DFT results

compound & space group & theory & remark & mixing enthalpy with respect to Cm SnGe$_{2}$Si$_{9}$ and Cm SnC$_{2}$Si$_{9}$ [meV/atom] \\
\hline
SnGeCSi$_{9}$ & Cm & PBE & doubtful: it includes the strain energy of another functional's geometry & 5.356 \\